PBE run on Al₃CuIrNi (P4mm, No. 99) finished: density of states within about 0.4 eV of the Fermi level = 0.267 states/eV per atom
r²SCAN run on Ba₂FeO₆Ta (P4/mmm, No. 123) (remark: doubtful: the average over energy may be far from the value at the Fermi level itself, and can even change the other way) finished: density of states within about 0.4 eV of the Fermi level = 0.105 states/eV per atom, spin polarisation near the Fermi level = -51.75 %
PBE+D3(BJ) run on Nb2W2S3Se5 (P3m1), neutral Se-on-S antisite (site 3 of 3), 36-atom cell (remark: doubtful) finished: density of states within about 0.4 eV of the Fermi level = 0.368 states/eV per atom
PBEsol run on MoN₂Nb (Imm2, No. 44) finished: density of states within about 0.4 eV of the Fermi level = 0.399 states/eV per atom
PBE+rVV10L run on Co₆Ge₆Zr (P3̄1m, No. 162), Bi_Ge center (site 3 of 3), 1 of 18 replaced finished: density of states within about 0.4 eV of the Fermi level = 0.776 states/eV per atom
PBEsol run on NiTa₆Zn (Pm3̄, No. 200), Cd_Zn center, 1 of 4 replaced (remark: doubtful) finished: density of states within about 0.4 eV of the Fermi level = 1.054 states/eV per atom
SCAN run on La2Pt3AuSn2Si2 (C2) finished: density of states within about 0.4 eV of the Fermi level = 0.438 states/eV per atom
r²SCAN run on Mo₂NbS₈W (Pmm2, No. 25) (remark: doubtful) finished: density of states within about 0.4 eV of the Fermi level = 0.226 states/eV per atom
LDA run on ordered FeS₀.₂₅Te₀.₇₅ (Fmm2, No. 42) finished: density of states within about 0.4 eV of the Fermi level = 0.969 states/eV per atom, spin polarisation near the Fermi level = -14.24 %, largest spin moment on one atom = 1.595 μB
PBE+D3(BJ) run on MoS₂Se₂Ta (P3m1, No. 156) finished: density of states within about 0.4 eV of the Fermi level = 0.358 states/eV per atom
MS2 run on MoNbS₂Se₂ (P3m1, No. 156), As_Se center (next to 3 Mo), 1 of 8 replaced (remark: doubtful) finished: density of states within about 0.4 eV of the Fermi level = 0.500 states/eV per atom
PBE run on Ge₃Si₂Sn (P3m1, No. 156), Sb_Ge center (next to 3 Si and 1 Sn), dopant: Sb, 16.7% finished: density of states within about 0.4 eV of the Fermi level = 0.285 states/eV per atom